| Crystal | Space group | Case | Theory | Result |
|---|---|---|---|---|
| TiWO4 | I-4m2 | -2.25% biaxial strain in the (001) plane, other dimensions held | GGA-PBEsol | density of states within about 0.2 eV of the Fermi level 0.248 states/eV per atom; energy relative to the unstrained cell 28.98 meV/atom; mean in-plane stress, positive in tension -20.05 GPa |
| W3Mo2N5 | Amm2 | +1.6% biaxial strain in the (100) plane | WC | density of states within about 0.2 eV of the Fermi level 0.527 states/eV per atom |